First-principles data

Crystal  System  Theory  Remark  Result
gaseous SiCl3(NMe2)⁻  doublet, anion of: trichloro(dimethylamino)silane  ωB97X-D3(BJ)  -  largest chlorine–silicon–nitrogen bond angle 104 degrees
gaseous Nb(NH2)3  name: triamidoniobium  PBE0-D3(BJ)//ωB97X-D3(BJ)  not checked against measurements  vertical IE 6.51 eV; adiabatic ionization potential 5.73 eV